Computed values

vdW-DF-cx gives ordered Sn1.5Ge0.5C in Cm, No. 8 a DOS near EF (about ±0.4 eV) of 0.150 states/eV per atom.
GGA-PBE predicts that ordered W0.75Mo0.25Si2 in P2/m, No. 10 (+1.6% uniaxial strain parallel to [001]) has a DOS near EF (about ±0.4 eV) of 0.131 states/eV per atom.
GGA-PBEsol predicts that In3AlGa2As6 in P31m, No. 157 has a c44 of 25.92 GPa, a ν (Hill average) of 0.281, an empirical-model Hv of 4.712 GPa, a longitudinal acoustic velocity (polycrystalline average) of 4.421 km s⁻¹, a speed of sound (shear waves, polycrystal) of 2.442 km s⁻¹ and a Debye temperature derived from elastic moduli of 275.6 K.
BLYP predicts that K2CaSiO4 in I-42m has a theoretical band gap of 3.46 eV.
LDA predicts that Na2TeO in P31m, No. 157 (remark: doubtful: it includes the strain energy of another functional's geometry) has a formation energy of -1.01 eV/atom.
PET-MAD-S 1.6 (machine-learned potential) gives ordered Sn0.125Si0.875 in R3, No. 146 a minimum optical phonon frequency ω_min at the Γ point (imaginary modes negative) of 103.0 cm-1.
GGA-PBE gives PdPtCo2O4 in P2/m, No. 10 (+1.5% (010) biaxial strain) a largest Pd–ligand distance in the first coordination shell of 2.050 Å and a (010) out-of-plane strain of -1.159 %.
GGA-PBEsol gives Sn6SiC5 in Cm, No. 8 (P = 2 GPa) a volume of 16.7 Å³ per atom.
r²SCAN predicts that perovskite KNiF3 (+3% (001) biaxial strain, out-of-plane dimension fixed) has a highest zone-center phonon frequency of the computed cell of 493.0 cm-1, a largest atomic spin magnetic moment of 1.690 μ_B, a strain energy of 14.21 meV per atom and a mean biaxial stress (tension positive) of 5.470 GPa. When unstrained KNiF3 (perovskite, Pm-3m) is measured, the ordered moment is 1.9 μB (for Ni, neutron diffraction).
SevenNet-0 (machine-learned potential) gives CoAuSi2 in Pmn2_1, No. 31 (remark: doubtful: it relaxed to a cell whose proportions differ from the given one's by over 8%) a volume of 14.2 Å³ per atom.
r²SCAN predicts that YSc3Al2N6 in P3m1, No. 156 (P3m1-type order, 8% pairs of dissimilar atoms) has a formation energy of -1.80 eV/atom.
GGA-PBE gives cubic perovskite BaZrO3 (in the unit cell of SrZrO3) (remark: doubtful) a reciprocal of the direction-averaged inverse hole effective mass of 1.192 m_e.